First-principles data

We ran r2SCAN+D3(BJ) on a nanosheet of SbVS4 (C2/m) (1L) and found that its magnetic moment is 0.3 μB/atom.
We ran r2SCAN+rVV10 on ordered Mn3Si0.25Ge0.75 (Pm-3m) (remark: doubtful: the cells may be in different spin or electronic states, so their differences needn't come from the stated change) and found that its magnetic moment is 1.8 μB/atom.
We ran N12 on SnCo4Sc5 (P4/mmm) (remark: doubtful) and found that its magnetic moment is 0.0 μB/atom.
When CoLaSb2 (P4/nmm) is calculated with HSE06, the magnetic moment is 0.5 μB/atom.
When the (100) surface plane of Fe4Mo (I4/m) (slab thickness = 9.6 Å) is calculated with PBEsol, the magnetic moment is 1.7 μB/atom.
We ran vdW-DF-cx on the (101) surface plane of Fe8Si (I4/mmm) (slab thickness = 9.3 Å) and found that its magnetic moment is 2.0 μB/atom.
We ran WC on Ni5Co2Mn (Fmm2) and found that its magnetic moment is 1.3 μB/atom.
When the (010) surface plane of BiMnS2Cl (Pnma) (slab thickness = 5.7 Å) is calculated with LDA (remark: not the ground state), the magnetic moment is 1.0 μB/atom.
We ran LDA on Al3Co2Mn (P4/mmm) and found that its magnetic moment is 0.3 μB/atom.
We ran HSE06 on the (001) surface of InMnI3 (C2/m) (10.6 Å film) (remark: not the ground state) and found that its magnetic moment is 1.0 μB/atom.
We ran r2SCAN on VNb2Se4 (C2/m) (remark: not the ground state) and found that its magnetic moment is 0.3 μB/atom.
When GdBiO3 (Cm) is calculated with rMS-RPBEl, the magnetic moment is 1.4 μB/atom.